Calculated properties

PBEsol at r2SCAN's lattice run on 4H-CSi, Ti(Si)–P(Si) pair, polytype 4H, defect charge +1, local symmetry C1 finished: average distance between the defect P atom and 4 neighboring C atoms = 1.810 Å